First-principles data

Calculations on Si substituting for one Ti atom 0.4 Å below the Si/Ti-terminated TiSi(210) surface (b < c < a setting) with BEEF-vdW on rescaled rev-vdW-DF2 geometries (remark: the same calculation in rev-vdW-DF2 missed its lab check on pure metals) yield a substitution energy of Si for Ti relative to bulk Si and bulk Ti of 2.10 eV and a ΔE_seg (this site minus the equivalent site at 5.1 Å depth) of -1.83 eV.

With r²SCAN+rVV10 on rescaled rev-vdW-DF2 geometries, we obtain for Pt substituted for one Si atom 0.3 Å below the Si-terminated C49-TiSi2(021) surface (lattice parameters a < c < b) (remark: the same calculation in rev-vdW-DF2 missed its lab check on pure metals; the real surface would probably be partly covered by its own adatoms) a substitution energy of Pt for Si relative to bulk Pt and bulk Si of -0.49 eV and a ΔE_seg (this site minus the equivalent site at 5.1 Å depth) of -0.19 eV.

Calculations on Ni in place of one Ti atom 0.2 Å below the TiN(100) surface with BEEF-vdW on rescaled rev-vdW-DF2 geometries (remark: the same calculation in rev-vdW-DF2 missed its lab check on pure metals; run without spin, though it may be magnetic) yield a substitutional formation energy referenced to ferromagnetic solid Ni and to solid Ti of 3.97 eV and a ΔE_seg (this site minus the equivalent site at 4.2 Å depth) of -0.32 eV.

Calculations on substitutional Zn on the Ta site 0.6 Å below the N-terminated ε-TaN(10-11) surface with r²SCAN+rVV10 on rescaled rev-vdW-DF2 geometries (remark: the same calculation in rev-vdW-DF2 missed its lab check on pure metals) yield a substitution energy of Zn for Ta relative to bulk Zn and bulk Ta of 1.76 eV and a ΔE_seg (this site minus the equivalent site at 3.7 Å depth) of -2.20 eV.

With rev-vdW-DF2, we obtain for a single Rh-for-Si substitution in the terminating Ni/Si plane of NiSi(111) (unit cell with b < a < c, Rh leaves the site during geometry optimization) (remark: this method missed its lab check on pure metals; a host atom moved far off its site) a substitution energy of Rh for Si relative to bulk Rh and bulk Si of 0.81 eV and a ΔE_seg (this site minus the equivalent site at 4.9 Å depth) of -0.89 eV.